Relaxed structures from a DFT study of N on Ge's site next to S on Ge's site in Ge (Fd-3m)

They can include metastable forms and reference structures, such as a clean host or a free molecule. Learned potentials proposed many of the starting structures, and made any amorphous part.

A periodic cell (Ge254NS, charge +1), relaxed in HSE06:
256
Lattice="-11.372 11.372 11.372 11.372 -11.372 11.372 11.372 11.372 -11.372" pbc="T T T"
Ge 8.539 8.542 -8.534
Ge 7.189 12.805 -7.187
Ge 7.109 7.117 -7.111
Ge 9.958 9.957 -7.114
Ge 8.528 5.689 -5.689
Ge 5.686 8.529 -5.686
Ge 11.374 8.531 -5.688
Ge 8.539 11.378 -5.699
Ge 5.738 14.213 -5.732
Ge 7.106 4.264 -4.264
Ge 4.265 7.102 -4.259
Ge 9.948 7.109 -4.266
Ge 15.603 7.125 -4.282
Ge 12.785 9.948 -4.252
Ge 7.109 9.955 -4.273
Ge 4.295 12.793 -4.293
Ge 17.006 5.706 -2.863
Ge 2.862 14.213 -2.862
Ge 5.692 5.684 -2.841
Ge 11.37 5.686 -2.843
Ge 8.528 8.532 -2.845
Ge 14.201 8.532 -2.833
Ge 5.677 11.356 -2.847
Ge 11.365 11.375 -2.838
Ge 8.525 14.211 -2.842
Ge 2.735 2.847 -2.692
Ge 7.107 1.424 -1.421
Ge 18.527 1.465 -1.396
Ge 4.275 4.263 -1.42
Ge 9.949 4.265 -1.422
Ge 15.625 4.265 -1.422
Ge 7.106 7.107 -1.421
Ge 12.788 7.105 -1.414
Ge 4.245 9.926 -1.421
Ge 9.947 9.949 -1.419
Ge 1.433 12.797 -1.427
Ge 7.1 12.781 -1.423
Ge 4.266 15.634 -1.425
Ge 1.42 18.48 -1.421
Ge 1.3 1.543 -1.053
Ge 14.219 0 -0.002
Ge 20.052 0.108 -0.004
Ge 5.685 2.833 0.01
Ge 11.374 2.845 -0.002
Ge 17.051 2.847 -0.003
Ge 2.735 5.535 -0.004
Ge 8.53 5.69 0.005
Ge 14.21 5.687 0.007
Ge 5.639 8.477 0.002
Ge 11.368 8.53 0.006
Ge 2.843 11.368 -0.002
Ge 8.51 11.353 0.002
Ge 5.685 14.209 -0.003
Ge 2.84 17.054 -0.006
Ge 0.01 19.902 0.01
Ge 2.858 -0.015 0.056
N 0.375 2.467 0.375
Ge -1.053 1.543 1.3
Ge 1.3 3.895 1.3
Ge 12.798 -1.423 1.422
Ge 18.561 -1.341 1.41
Ge 9.951 1.425 1.418
Ge 15.638 1.421 1.422
Ge 7.107 4.264 1.42
Ge 12.791 4.27 1.433
Ge 4.184 7.026 1.41
Ge 9.949 7.115 1.434
Ge 1.422 9.949 1.422
Ge 7.079 9.92 1.422
Ge -1.427 12.797 1.433
Ge 4.266 12.789 1.422
Ge 9.945 12.782 1.419
Ge 1.418 15.636 1.418
Ge 7.11 15.63 1.416
Ge -1.421 18.48 1.42
Ge 4.267 18.468 1.414
Ge 4.301 1.391 1.453
Ge 1.452 21.286 1.453
Ge -2.692 2.847 2.735
Ge -0.004 5.535 2.735
Ge 14.226 -2.839 2.845
Ge 11.378 0.007 2.837
Ge 17.082 0.012 2.831
Ge 8.534 2.85 2.84
Ge 14.219 2.845 2.843
Ge 5.673 5.676 2.837
Ge 2.831 8.505 2.832
Ge -0.002 11.368 2.843
Ge 5.682 11.361 2.845
Ge 2.837 14.21 2.837
Ge 8.528 14.208 2.838
Ge 5.683 17.049 2.829
Ge -0.007 17.054 2.84
Ge 0.056 -0.015 2.858
Ge 5.719 -0.018 2.861
Ge 2.858 2.787 2.858
Ge 11.374 5.705 2.862
Ge 8.524 8.538 2.859
Ge -2.862 14.213 2.862
Ge 2.861 19.868 2.861
Ge 15.661 4.264 4.245
Ge 1.41 7.026 4.185
Ge -1.421 9.926 4.245
Ge 12.796 -4.267 4.268
Ge 4.268 -1.425 4.268
Ge 9.948 -1.41 4.254
Ge 15.653 -1.415 4.258
Ge 1.453 1.391 4.301
Ge 7.119 1.43 4.268
Ge 12.798 1.421 4.266
Ge -1.42 4.263 4.275
Ge 4.258 4.257 4.258
Ge 9.953 4.268 4.267
Ge -4.259 7.102 4.265
Ge 7.098 7.106 4.261
Ge 12.794 7.136 4.295
Ge 4.258 9.934 4.258
Ge 9.951 9.97 4.289
Ge -4.293 12.793 4.295
Ge 1.422 12.789 4.266
Ge 7.11 12.791 4.268
Ge -1.425 15.634 4.267
Ge 4.253 15.639 4.254
Ge 1.413 18.468 4.268
Ge 0.002 8.477 5.639
Ge 14.188 -5.688 5.723
Ge 5.684 -2.841 5.684
Ge 11.378 -2.826 5.669
Ge 2.861 -0.018 5.72
Ge 8.538 0.014 5.683
Ge 14.226 -0.002 5.682
Ge 0.01 2.833 5.685
Ge 5.684 2.841 5.684
Ge 11.378 2.847 5.685
Ge -2.841 5.685 5.692
Ge 2.837 5.676 5.673
Ge 8.526 5.688 5.683
Ge 14.231 5.691 5.678
Ge -5.686 8.529 5.686
Ge 5.686 8.529 5.686
Ge 11.374 8.576 5.738
Ge -2.848 11.356 5.678
Ge 2.845 11.361 5.682
Ge 8.531 11.399 5.723
Ge -5.733 14.213 5.738
Ge -0.004 14.209 5.685
Ge 5.669 14.209 5.669
Ge 2.829 17.049 5.683
Ge 7.053 -7.038 7.053
Ge 9.881 -4.209 7.053
Ge 7.09 -1.388 7.09
Ge 12.796 -1.425 7.11
Ge -1.421 1.424 7.107
Ge 4.267 1.43 7.12
Ge 9.958 1.427 7.11
Ge -4.264 4.264 7.107
Ge 1.42 4.264 7.107
Ge 7.106 4.267 7.106
Ge 12.806 4.267 7.1
Ge -7.111 7.117 7.11
Ge -1.421 7.107 7.107
Ge 4.26 7.106 7.099
Ge 9.951 7.109 7.108
Ge 1.422 9.92 7.079
Ge 7.113 9.95 7.113
Ge -4.274 9.955 7.11
Ge -1.423 12.781 7.1
Ge 4.268 12.791 7.11
Ge 1.416 15.63 7.11
Ge 12.75 -7.133 7.155
Ge -7.187 12.805 7.189
Ge 8.468 -8.441 8.467
Ge 11.284 -5.625 8.467
Ge 14.188 -2.88 8.531
Ge 8.509 -2.791 8.509
Ge 5.683 0.014 8.539
Ge 11.379 0.005 8.528
Ge 2.84 2.85 8.534
Ge 8.529 2.845 8.529
Ge -5.689 5.689 8.528
Ge 0.004 5.69 8.53
Ge 5.683 5.688 8.526
Ge 11.376 5.685 8.526
Ge -8.535 8.542 8.539
Ge -2.846 8.532 8.528
Ge 2.859 8.538 8.525
Ge 8.531 8.523 8.531
Ge -5.699 11.378 8.539
Ge 0.002 11.353 8.51
Ge 5.723 11.399 8.531
Ge -2.842 14.211 8.526
Ge 2.838 14.208 8.528
S 9.809 -6.966 9.809
Ge 7.053 -4.21 9.881
Ge 4.254 -1.41 9.948
Ge 9.949 -1.41 9.95
Ge -1.422 4.265 9.949
Ge -4.266 7.109 9.949
Ge 1.434 7.115 9.949
Ge -1.419 9.949 9.947
Ge 1.418 12.782 9.945
Ge 12.75 -4.312 9.976
Ge 1.418 1.425 9.951
Ge 7.11 1.427 9.958
Ge 4.266 4.268 9.953
Ge 9.95 4.266 9.95
Ge 7.108 7.109 9.951
Ge 9.952 9.94 9.952
Ge -7.114 9.957 9.959
Ge 4.289 9.97 9.951
Ge 8.468 -5.625 11.284
Ge 5.669 -2.826 11.378
Ge 11.368 -2.836 11.368
Ge 2.837 0.007 11.378
Ge 8.528 0.005 11.379
Ge -0.002 2.845 11.374
Ge 5.685 2.847 11.378
Ge 11.37 2.841 11.37
Ge -2.843 5.686 11.37
Ge 2.862 5.705 11.374
Ge 8.525 5.685 11.377
Ge -5.688 8.531 11.375
Ge 0.006 8.53 11.369
Ge 5.738 8.576 11.374
Ge -2.838 11.375 11.366
Ge 7.155 -7.133 12.75
Ge 9.976 -4.312 12.75
Ge 4.268 -4.267 12.796
Ge 1.422 -1.423 12.798
Ge 7.11 -1.425 12.796
Ge 4.266 1.421 12.798
Ge 1.433 4.27 12.791
Ge 7.1 4.267 12.806
Ge -1.414 7.105 12.788
Ge 4.295 7.136 12.794
Ge -4.253 9.948 12.786
Ge 5.723 -5.688 14.188
Ge 8.531 -2.88 14.188
Ge 2.845 -2.839 14.226
Ge -0.002 0 14.22
Ge 5.682 -0.002 14.226
Ge 2.843 2.845 14.22
Ge 0.007 5.687 14.21
Ge 5.677 5.691 14.231
Ge -2.834 8.532 14.201
Ge 1.422 1.421 15.638
Ge -1.422 4.266 15.625
Ge -4.282 7.125 15.604
Ge 4.258 -1.415 15.653
Ge 4.245 4.264 15.661
Ge -2.863 5.706 17.006
Ge 2.831 0.012 17.082
Ge -0.004 2.847 17.051
Ge -1.396 1.465 18.527
Ge 1.41 -1.341 18.561
Ge -0.004 0.108 20.052

A periodic cell (Ge254NS, charge +1), relaxed in r2SCAN:
256
Lattice="-11.3521 11.3521 11.3521 11.3521 -11.3521 11.3521 11.3521 11.3521 -11.3521" pbc="T T T"
Ge 8.523 8.527 -8.52
Ge 7.174 12.782 -7.173
Ge 9.94 9.938 -7.101
Ge 8.513 5.679 -5.679
Ge 5.676 8.514 -5.677
Ge 11.354 8.515 -5.678
Ge 8.524 11.357 -5.689
Ge 5.726 14.188 -5.721
Ge 7.094 4.257 -4.257
Ge 4.258 7.09 -4.252
Ge 9.931 7.096 -4.258
Ge 15.576 7.112 -4.275
Ge 7.096 9.937 -4.266
Ge 4.286 12.77 -4.285
Ge 12.763 9.93 -4.246
Ge 16.977 5.696 -2.858
Ge 2.856 14.188 -2.856
Ge 5.682 5.674 -2.837
Ge 11.35 5.676 -2.838
Ge 8.513 8.517 -2.841
Ge 14.176 8.517 -2.829
Ge 5.667 11.336 -2.843
Ge 11.345 11.355 -2.834
Ge 8.51 14.186 -2.837
Ge 2.732 2.843 -2.692
Ge 7.094 1.421 -1.419
Ge 18.492 1.461 -1.395
Ge 4.267 4.256 -1.418
Ge 9.931 4.257 -1.419
Ge 15.597 4.258 -1.42
Ge 7.094 7.095 -1.419
Ge 12.765 7.092 -1.412
Ge 4.238 9.909 -1.418
Ge 9.929 9.931 -1.417
Ge 1.43 12.774 -1.425
Ge 7.087 12.759 -1.421
Ge 4.258 15.607 -1.422
Ge 1.299 1.538 -1.06
Ge 14.194 0 -0.002
Ge 20.011 0.105 -0.005
Ge 5.674 2.828 0.009
Ge 11.353 2.839 -0.002
Ge 17.021 2.841 -0.004
Ge 2.732 5.53 -0.005
Ge 8.514 5.679 0.004
Ge 14.185 5.677 0.007
Ge 5.631 8.463 0.002
Ge 11.348 8.515 0.005
Ge 2.838 11.348 -0.002
Ge 8.495 11.333 0.002
Ge 5.675 14.184 -0.004
Ge 2.835 17.024 -0.007
Ge 0.009 19.867 0.009
Ge 2.853 -0.015 0.053
N 0.383 2.455 0.384
Ge -1.06 1.538 1.3
Ge 1.3 3.898 1.3
Ge 12.775 -1.421 1.419
Ge 18.526 -1.341 1.408
Ge 4.291 1.389 1.449
Ge 9.933 1.422 1.416
Ge 15.61 1.418 1.419
Ge 7.094 4.257 1.417
Ge 12.768 4.262 1.43
Ge 4.179 7.016 1.408
Ge 9.931 7.102 1.431
Ge 1.419 9.931 1.419
Ge 7.067 9.904 1.419
Ge -1.425 12.774 1.43
Ge 4.258 12.767 1.419
Ge 9.927 12.76 1.416
Ge 1.415 15.609 1.416
Ge 7.097 15.602 1.413
Ge 4.259 18.436 1.411
Ge 1.448 21.251 1.449
Ge -2.693 2.843 2.733
Ge -0.006 5.53 2.733
Ge 14.2 -2.834 2.84
Ge 11.357 0.006 2.832
Ge 17.051 0.011 2.827
Ge 8.518 2.844 2.835
Ge 14.194 2.839 2.838
Ge 5.663 5.666 2.832
Ge 2.826 8.491 2.827
Ge -0.002 11.348 2.838
Ge 5.672 11.341 2.84
Ge 2.832 14.185 2.832
Ge 8.513 14.183 2.833
Ge -0.007 17.024 2.835
Ge 5.673 17.019 2.824
Ge 0.053 -0.015 2.853
Ge 5.708 -0.017 2.855
Ge 2.853 2.784 2.853
Ge 11.353 5.694 2.856
Ge 8.509 8.522 2.853
Ge -2.857 14.188 2.856
Ge 2.855 19.834 2.855
Ge 9.93 -1.409 4.247
Ge 15.632 4.256 4.238
Ge 1.408 7.016 4.179
Ge -1.419 9.909 4.238
Ge 4.246 15.612 4.247
Ge 12.773 -4.259 4.259
Ge 18.449 -4.248 4.253
Ge 4.26 -1.422 4.26
Ge 15.625 -1.413 4.251
Ge 1.448 1.389 4.291
Ge 7.106 1.427 4.26
Ge 12.775 1.418 4.258
Ge 4.251 4.25 4.251
Ge -1.419 4.256 4.267
Ge 9.935 4.26 4.259
Ge -4.252 7.09 4.258
Ge 7.086 7.093 4.253
Ge 12.771 7.123 4.286
Ge 4.25 9.917 4.251
Ge 9.933 9.952 4.281
Ge -4.285 12.77 4.286
Ge 1.419 12.767 4.258
Ge 7.097 12.769 4.259
Ge -1.423 15.607 4.259
Ge 1.411 18.436 4.26
Ge 0.001 8.463 5.631
Ge 14.164 -5.677 5.711
Ge 5.673 -2.836 5.674
Ge 11.358 -2.822 5.66
Ge 2.855 -0.017 5.708
Ge 8.523 0.014 5.673
Ge 14.2 -0.002 5.672
Ge 0.009 2.828 5.675
Ge 5.674 2.835 5.674
Ge 11.357 2.841 5.675
Ge -2.837 5.674 5.683
Ge 2.832 5.666 5.663
Ge 8.511 5.677 5.673
Ge 14.205 5.68 5.667
Ge -5.677 8.514 5.676
Ge 5.675 8.514 5.675
Ge 11.353 8.559 5.726
Ge -2.843 11.336 5.667
Ge 2.84 11.341 5.672
Ge 8.515 11.378 5.711
Ge -5.722 14.188 5.726
Ge -0.004 14.184 5.675
Ge 5.66 14.183 5.66
Ge 2.824 17.019 5.673
Ge 7.042 -7.027 7.042
Ge 9.865 -4.205 7.042
Ge 12.728 -7.119 7.14
Ge 7.077 -1.387 7.077
Ge 12.773 -1.422 7.097
Ge -1.419 1.421 7.094
Ge 4.259 1.427 7.106
Ge 9.939 1.424 7.097
Ge -4.257 4.257 7.094
Ge 1.417 4.257 7.094
Ge 7.093 4.259 7.094
Ge 12.782 4.259 7.088
Ge -1.419 7.095 7.094
Ge 4.253 7.093 7.086
Ge 9.933 7.096 7.095
Ge -4.266 9.937 7.097
Ge 1.419 9.904 7.067
Ge 7.1 9.932 7.1
Ge -1.421 12.759 7.088
Ge 4.259 12.769 7.097
Ge 1.413 15.602 7.097
Ge -7.173 12.782 7.174
Ge 8.453 -8.432 8.453
Ge 11.269 -5.615 8.453
Ge 14.164 -2.874 8.515
Ge 8.494 -2.787 8.494
Ge 5.673 0.014 8.523
Ge 11.358 0.005 8.513
Ge 2.835 2.844 8.518
Ge 8.514 2.839 8.514
Ge -5.68 5.679 8.513
Ge 0.004 5.679 8.515
Ge 5.672 5.677 8.511
Ge 11.356 5.675 8.51
Ge -8.52 8.527 8.524
Ge -2.841 8.517 8.513
Ge 2.853 8.522 8.509
Ge 8.515 8.507 8.515
Ge 0.001 11.333 8.496
Ge -5.689 11.357 8.524
Ge 5.711 11.378 8.515
Ge -2.838 14.186 8.51
Ge 2.832 14.183 8.513
S 9.809 -6.972 9.81
Ge 7.042 -4.205 9.865
Ge 4.246 -1.409 9.93
Ge 9.932 -1.408 9.932
Ge 1.415 1.422 9.933
Ge 7.097 1.424 9.94
Ge -1.42 4.257 9.932
Ge 4.258 4.26 9.935
Ge 9.932 4.258 9.933
Ge -4.259 7.096 9.931
Ge 1.43 7.102 9.931
Ge 7.095 7.096 9.933
Ge 12.769 7.096 9.933
Ge -7.101 9.938 9.94
Ge -1.417 9.931 9.93
Ge 9.934 9.923 9.934
Ge 4.28 9.952 9.934
Ge 1.416 12.76 9.927
Ge 12.728 -4.302 9.957
Ge 8.453 -5.615 11.269
Ge 11.348 -2.832 11.348
Ge 0.005 8.515 11.348
Ge -2.834 11.355 11.346
Ge 5.66 -2.822 11.358
Ge 2.832 0.006 11.357
Ge 8.513 0.005 11.359
Ge -0.002 2.839 11.353
Ge 5.675 2.841 11.357
Ge 11.35 2.836 11.35
Ge -2.838 5.676 11.35
Ge 2.856 5.694 11.354
Ge 8.51 5.675 11.356
Ge -5.678 8.515 11.355
Ge 5.726 8.559 11.354
Ge 7.14 -7.119 12.729
Ge 9.956 -4.302 12.729
Ge 4.259 -4.259 12.773
Ge 1.419 -1.421 12.775
Ge 7.097 -1.422 12.773
Ge 4.258 1.418 12.775
Ge 1.43 4.262 12.768
Ge 7.087 4.259 12.783
Ge -1.413 7.092 12.765
Ge 4.286 7.123 12.771
Ge 9.933 7.096 12.769
Ge -4.246 9.93 12.763
Ge 5.711 -5.677 14.164
Ge 8.515 -2.874 14.164
Ge 2.84 -2.834 14.201
Ge -0.002 0 14.194
Ge 5.672 -0.002 14.201
Ge 2.838 2.839 14.194
Ge 0.006 5.677 14.185
Ge 5.667 5.68 14.205
Ge -2.829 8.517 14.176
Ge 4.25 -1.413 15.625
Ge 1.419 1.419 15.61
Ge -1.42 4.258 15.598
Ge 4.238 4.256 15.633
Ge -4.275 7.112 15.576
Ge -0.004 2.841 17.022
Ge -2.859 5.696 16.977
Ge 2.826 0.011 17.051
Ge 4.253 -4.248 18.449
Ge 1.408 -1.341 18.526
Ge -1.396 1.461 18.492
Ge -0.006 0.105 20.012
